{"compound": "CaPt", "space_group": "#63", "system": "no spin", "method": "r2SCAN", "formation energy [eV per atom]": -0.9}
{"compound": "Hf2OsB2", "space_group": "P4/mbm", "system": "no spin", "method": "PBE", "formation energy [eV per atom]": -0.8}
{"compound": "Li2Ta2AlN2", "space_group": "P63/mmc", "method": "r2SCAN", "formation energy [eV per atom]": -0.8}
{"compound": "OsO3", "space_group": "Pmmm", "method": "r2SCAN", "formation energy [eV per atom]": -1.1}
{"compound": "KTiVO5", "space_group": "#31", "method": "r2SCAN+rVV10", "formation energy [eV per atom]": -2.8}
{"compound": "2H-MoS2", "space_group": "P63/mmc", "method": "r2SCAN+D4", "formation energy [eV per atom]": -1.0, "experiment": "formation enthalpy -0.939 eV/atom (molybdenite, 298.15 K)"}
{"compound": "Sr7La2O10", "space_group": "#166", "method": "r2SCAN", "formation energy [eV per atom]": -3.1}
{"compound": "RbSb2", "space_group": "#12", "method": "r2SCAN+rVV10", "formation energy [eV per atom]": -0.4}
{"compound": "Mg2TiF6", "space_group": "#136", "method": "r2SCAN", "formation energy [eV per atom]": -3.6}
{"compound": "Sm30O44(O2)", "space_group": "#8", "method": "r2SCAN", "formation energy [eV per atom]": -3.7}
{"compound": "MgAu2Sn3Bi3", "space_group": "R3m", "method": "r2SCAN", "formation energy [eV per atom]": -0.1}
{"compound": "GdAuGa", "space_group": "#62", "method": "r2SCAN", "formation energy [eV per atom]": -0.9}
{"compound": "Ca3In2P4", "space_group": "#58", "method": "r2SCAN", "formation energy [eV per atom]": -1.0}
{"compound": "GeO2", "space_group": "#146", "method": "HSE06", "formation energy [eV per atom]": -1.7, "experiment": "GeO2 (phase not stated): formation enthalpy -580 kJ/mol, or -2.004 eV/atom (298 K)"}
{"compound": "Be3B14", "space_group": "R3m", "method": "r2SCANh", "formation energy [eV per atom]": 0.0}
{"compound": "CsCuCoF6", "space_group": "#4", "method": "r2SCAN+rVV10", "formation energy [eV per atom]": -2.4}
{"compound": "Cd4Fe16V3O32", "space_group": "#160", "method": "r2SCAN+U", "formation energy [eV per atom]": -1.7}
{"compound": "ThB4C2", "space_group": "I4/mmm", "method": "r2SCAN", "formation energy [eV per atom]": -0.2}
{"compound": "TmRh3B", "space_group": "Pm-3m", "method": "PBE", "formation energy [eV per atom]": -0.8}
{"compound": "Hf6Os8Be15", "space_group": "#225", "method": "r2SCAN", "formation energy [eV per atom]": -0.3}
{"compound": "Sm2MnN3", "space_group": "#71", "method": "PBE", "formation energy [eV per atom]": -1.1}
{"compound": "Ca2Ge3O8", "space_group": "#166", "method": "HSE06", "formation energy [eV per atom]": -2.2}
{"compound": "ullmannite-type BiIrTe", "method": "r2SCAN", "formation energy [eV per atom]": -0.3}
{"compound": "CrNiAs", "space_group": "#189", "method": "r2SCAN+rVV10", "formation energy [eV per atom]": -0.3}
{"compound": "TlCrCl3", "space_group": "#20", "method": "r2SCAN+U", "formation energy [eV per atom]": -1.3}
{"compound": "Mn2Ge3O8", "space_group": "#194", "method": "r2SCAN+U+rVV10", "formation energy [eV per atom]": -1.9}
{"compound": "CsTaO3", "space_group": "#99", "method": "r2SCAN", "formation energy [eV per atom]": -2.8}
{"compound": "NaNi2F8", "space_group": "#2", "method": "r2SCAN+rVV10", "formation energy [eV per atom]": -2.0}
{"compound": "ScRu2Si2", "space_group": "I4/mmm", "method": "r2SCAN", "formation energy [eV per atom]": -0.8}
{"compound": "Li2Ba2ZnAs4", "space_group": "Ibam", "method": "r2SCAN+rVV10", "formation energy [eV per atom]": -0.9}
{"compound": "ScFe3C2", "space_group": "P6/mmm", "method": "r2SCAN", "formation energy [eV per atom]": 0.0}
{"compound": "Y2Co17", "space_group": "#166", "method": "PBE", "formation energy [eV per atom]": -0.1}